Computed values

| crystal | symmetry | case | theory | remark | result |
|---|---|---|---|---|---|
| RuAl (ruthenium aluminide) | Pm-3m | freestanding 1.12 nm thick membrane with (111) surface orientation, made, 13 atomic layers, both faces Al-terminated, with 6.5 Cl atoms/nm² adsorbed in an ordered layer on the top face | DFT-r2SCAN | this method missed its lab check on elements' work functions | WF (avg. of top and bottom faces) 4.81 eV |
| an adlayer of CH3O on Si-terminated MnP-type RhSi(011) (axes b < a < c) | - | 1.58 nm² cell | rev-vdW-DF2 | the surface itself rearranges | Φ(θ = 10.1 nm⁻²) 3.32 eV; average net Bader charge on each adsorbate at 10.1 nm^-2 -0.79 e |
| an adlayer of atomic O on Al-terminated Al3Ta(110) | - | 1.4 nm² cell | rev-vdW-DF2 | the surface itself rearranges; may be far too high, as forms that rebuild the surface were set aside | Φ(θ = 21.5 nm⁻²) 6.33 eV; average net Bader charge on each adsorbate at 21.5 nm^-2 -1.61 e |
| Cu (copper) | Fm-3m | freestanding 3.93 nm thick membrane with (100) surface orientation, made, 22 atomic layers | PBEsol on rescaled r²SCAN geometries | this method missed its lab check on elements' work functions | WF 4.64 eV |
| O/Ru(10-10) with 2.2 O atoms nm⁻² adsorbed on the originally clean surface | - | 0.92 nm² cell | rev-vdW-DF2//r²SCAN+rVV10 | r2SCAN+rVV10 missed its lab check on level shifts; r2SCAN+rVV10's magnetism here may be an artefact | surface work function 5.30 eV; work function change relative to the unmodified surface 0.29 eV |
| Rh | Fm-3m | free-standing 0.67 nm thick (110) film, 5 atomic layers, with 9.8 O atoms/nm² adsorbed in an ordered layer on the top face | RPBE on rescaled r²SCAN geometries | this method missed its lab check on elements' work functions | WF (avg. of top and bottom faces) 4.63 eV |
| NiAl (nickel monoaluminide) | Pm-3m | freestanding 1.07 nm thick membrane with (111) surface orientation, made, 13 atomic layers, both faces Al-terminated, with 7.1 F atoms/nm² adsorbed in an ordered layer on the top face | DFT-r2SCAN | this method missed its lab check on elements' work functions | WF (avg. of top and bottom faces) 6.03 eV |
| (CH3)3CN adsorbed on Mo(111) | - | 1.55 nm² cell | rev-vdW-DF2 | - | Φ(θ = 0.6 nm⁻²) 3.86 eV; average net Bader charge on each adsorbate at 0.6 nm^-2 -0.86 e; Φ(θ = 1.3 nm⁻²) 3.55 eV; average net Bader charge on each adsorbate at 1.3 nm^-2 -0.88 e; Φ(θ = 1.9 nm⁻²) 3.31 eV; average net Bader charge on each adsorbate at 1.9 nm^-2 -0.89 e |
| Co (cobalt) | Fm-3m | freestanding 2.2 nm thick membrane with (111) surface orientation, made, 11 atomic layers | RPBE on rescaled PBEsol geometries | this method missed its lab check on elements' work functions | WF 4.81 eV |
| TaP (tantalum phosphide) | I4_1md | freestanding 0.65 nm thick membrane with (112) surface orientation, made, 6 atomic layers, unlike faces with the top one Ta-terminated | DFT-r2SCAN | this method missed its lab check on elements' work functions; magnetic here, unlike the bulk, perhaps spuriously | WF (avg. of top and bottom faces) 4.26 eV |
| nitrogen adatom layer on the silicon-terminated CoSi2(111) surface | - | 1.12 nm² cell | rev-vdW-DF2 | the surface itself rearranges; at best metastable in rev-vdW-DF2; may be far too high, as forms that rebuild the surface were set aside | Φ(θ = 11.7 nm⁻²) 5.16 eV; average net Bader charge on each adsorbate at 11.7 nm^-2 -2.02 e; Φ(θ = 14.3 nm⁻²) 4.89 eV; average net Bader charge on each adsorbate at 14.3 nm^-2 -2.01 e |
| an adlayer of CN on Si-terminated NiSi2(111) | - | 1.15 nm² cell | rev-vdW-DF2 | the surface itself rearranges; lies above a mixture of thinner and denser layers in rev-vdW-DF2; may be far too high, as forms that rebuild the surface were set aside | Φ(θ = 11.3 nm⁻²) 8.32 eV; average net Bader charge on each adsorbate at 11.3 nm^-2 -0.86 e; Φ(θ = 14.8 nm⁻²) 8.45 eV; average net Bader charge on each adsorbate at 14.8 nm^-2 -1.38 e |